First-principles data

* α-In2Se3-type GaInS2Se monolayer, atomic planes S/Ga/Se/In/S from bottom to top, polar form with its fourfold metal at the bottom, uniform polarization reversal at fixed lattice: DFT (PBEsol) (remark: not checked against measurements) ferroelectric switching barrier from the polar form 323.10 meV per 5-atom cell, barrier for switching back from the reversed form 12.31 meV per 5-atom cell